{"compound": "trigonal Ga2AsBi", "space_group": "P3m1, No. 156", "method": "MACE-MPA-0 (machine-learned potential)", "formation energy per atom [eV per atom]": -0.10}
{"compound": "orthorhombic BiPb2TaO6", "space_group": "Pmm2, No. 25", "method": "GGA-PBE", "formation energy per atom [eV per atom]": -1.71}